HSE06 hybrid DFT predicts that a neutral Te-site vacancy (site 3 of 6) in Sc₂Te₃ (P1̄) (Sc-rich limit, 40-atom supercell) (remark: doubtful: it includes the strain energy of another functional's geometry) has a defect formation energy of 1.26 eV.